B2 AuMg (No. 221), biaxial ε∥ = -3%, (111) plane by PET-OMat-S (machine-learned potential) (remark: without LO-TO splitting) → highest-frequency Γ mode without LO–TO splitting 223 cm^-1
CGe₂O₂ (No. 119), (001) plane strained biaxially by -2.4%, remaining dimensions unchanged by PBE+D3(BJ) (remark: without LO-TO splitting) → highest-frequency Γ mode without LO–TO splitting 813 cm^-1